First-principles data

- β-Mo$_{2}$N (001) deposited on cubic TaC (100): r2SCAN+rVV10 separation work 4.54 J m⁻², shortest nearest-neighbour distance across the interface 2.12 Å, work function difference (Mo$_{2}$N minus TaC) -0.0754 eV